Computed values

Crystal & Space group & System & Functional & Result & measured \\
\hline
NaCl-type ScS & - & - & PBEsol & lattice constant a 5.146 Å; ρ$_{calc}$ 3.755 g/cm3; mean distance to the closest neighbouring atom 2.573 Å & a = 5.19 Å (NaCl type, 298 K), density = 3.66 g/cm³ (x-ray) \\
trigonal SnMoS$_{2}$Se$_{2}$ & P3m1 & (0001) plane strained biaxially by +1.5% & r²SCAN+rVV10 & lattice constant a 3.499 Å; c-axis length 24.92 Å; ρ$_{calc}$ 5.491 g/cm3; mean distance to the closest neighbouring atom 2.573 Å; d$_{min}$(S–first shell) 2.484 Å; maximum distance from S to its first-shell neighbors 2.588 Å & - \\
Sr2TiNbO6 & P4/mmm & -1.6% biaxial strain in the (110) plane & PBEsol & lattice constant a 5.573 Å; c-axis length 3.905 Å; ρ$_{calc}$ 5.643 g/cm3; mean distance to the closest neighbouring atom 2.116 Å; d$_{min}$(Sr–first shell) 2.756 Å; maximum distance from Sr to its first-shell neighbors 2.792 Å & - \\
rhombohedral TlBiSe$_{2}$ (thallium bismuth selenide) & R$\bar{3}$m & - & PBEsol & lattice constant a 4.237 Å; c-axis length 22.08 Å; ρ$_{calc}$ 8.290 g/cm3; mean distance to the closest neighbouring atom 3.007 Å; d$_{min}$(Se–first shell) 2.949 Å; maximum distance from Se to its first-shell neighbors 3.180 Å & a = 4.25, c = 22.3 Å (x-ray diffraction) \\